Within r2SCAN, the neutral oxygen interstitial in CGe$_2$ [I4$_1$/amd] (simulation box of 30 atoms) is found to have a maximum atomic displacement in the host lattice of 0.788 Å.
The neutral nitrogen interstitial in Al$_6$TiW [C2/m] (simulation box of 24 atoms) was studied in r2SCAN, where its maximum atomic displacement in the host lattice equals 0.086 Å.
Within r2SCAN, the neutral thorium self-interstitial in thorium disulfide [Fm$\bar{3}$m] (simulation box of 48 atoms) is found to have a maximum atomic displacement in the host lattice of 0.144 Å.
Within r2SCAN, the neutral magnesium self-interstitial in F$_6$Mg$_2$Pb [P$\bar{3}$1m] (simulation box of 27 atoms) is found to have a maximum atomic displacement in the host lattice of 1.500 Å.
A neutral N interstitial in Y3SeS2 [P-3m1] (24-atom cell) was studied in r2SCAN, where its maximum atomic displacement in the host lattice equals 0.324 Å.
Within r2SCAN+D3(BJ), the neutral copper interstitial in mercuric bromide [P$\bar{3}$m1] (simulation box of 27 atoms) is found to have a maximum atomic displacement in the host lattice of 1.100 Å.
The neutral oxygen self-interstitial in double perovskite GdO$_6$RuSr$_2$ (simulation box of 40 atoms) was studied in PBEsol (remark: not the ground state), where its maximum atomic displacement in the host lattice equals 0.260 Å.
The neutral selenium self-interstitial in Cd$_3$Mg$_3$S$_2$Se$_4$ [P3m1] (simulation box of 36 atoms) was studied in HSE06, where its maximum atomic displacement in the host lattice equals 1.309 Å.
The neutral hydrogen interstitial in Ca$_2$MnPd$_9$ [P4/mmm] (simulation box of 24 atoms) was studied in r2SCAN, where its maximum atomic displacement in the host lattice equals 0.021 Å.
The neutral silicon self-interstitial in Ca$_3$Cu$_4$Si$_2$ [C2/m] (simulation box of 27 atoms) was studied in r2SCAN, where its maximum atomic displacement in the host lattice equals 0.551 Å.
Within r2SCAN, the neutral krypton interstitial in O$_6$PbRu$_2$ [P$\bar{3}$1m] (simulation box of 27 atoms) is found to have a maximum atomic displacement in the host lattice of 1.035 Å.
Within r2SCAN, the neutral cesium self-interstitial in CsKMg$_2$Sb$_2$ [P4mm] (simulation box of 24 atoms) is found to have a maximum atomic displacement in the host lattice of 0.560 Å.
Within r2SCAN, the neutral hydrogen interstitial in GeNbPd [P$\bar{6}$2m] (simulation box of 27 atoms) is found to have a maximum atomic displacement in the host lattice of 0.117 Å.
Within r2SCAN, the neutral oxygen interstitial in MnSb$_4$Se$_7$ [C2/m] (simulation box of 36 atoms) (remark: not the ground state) is found to have a maximum atomic displacement in the host lattice of 1.351 Å.
Within r2SCAN, a neutral selenium vacancy in lead selenide [P$\bar{3}$m1] (simulation box of 36 atoms) (remark: doubtful: the cells may differ in a second way, such as a distortion that only some of them made, so their differences needn't come from the stated change) is found to have a maximum atomic displacement in the host lattice of 0.258 Å.
The neutral oxygen self-interstitial in cubic barium zirconate [Pm$\bar{3}$m] (simulation box of 40 atoms) was studied in r2SCAN, where its maximum atomic displacement in the host lattice equals 0.713 Å.
The neutral silicon self-interstitial in Rh$_4$Si$_3$Sr [P4/mmm] (simulation box of 32 atoms) was studied in r2SCAN, where its maximum atomic displacement in the host lattice equals 0.133 Å.
Within r2SCAN, the neutral tin self-interstitial in AlLa$_{12}$Sn$_3$ [P4/mmm] (simulation box of 32 atoms) is found to have a maximum atomic displacement in the host lattice of 1.073 Å.
A neutral C interstitial in TiV4Cr [C2/m] (24-atom cell) was studied in r2SCAN, where its maximum atomic displacement in the host lattice equals 0.195 Å.
Within HSE06, the neutral bromine self-interstitial in Br$_2$CsFSn [P$\bar{1}$] (simulation box of 30 atoms) is found to have a maximum atomic displacement in the host lattice of 0.878 Å.
Within HSE06, a neutral O vacancy (site 2 of 4) in LiInW2O8 [C2/c] (48-atom cell) is found to have a maximum atomic displacement in the host lattice of 0.996 Å.
The neutral beryllium self-interstitial in Be$_2$CdSe$_5$Zn$_2$ [R3m] (simulation box of 40 atoms) was studied in HSE06, where its maximum atomic displacement in the host lattice equals 1.670 Å.
Within r2SCAN, the neutral carbon interstitial in In$_5$Rh$_2$Zn [P4$_2$/m] (simulation box of 32 atoms) is found to have a maximum atomic displacement in the host lattice of 0.658 Å.
The neutral vanadium self-interstitial in Mo$_2$Se$_6$V [Cm] (simulation box of 27 atoms) was studied in r2SCAN+rVV10, where its maximum atomic displacement in the host lattice equals 0.061 Å.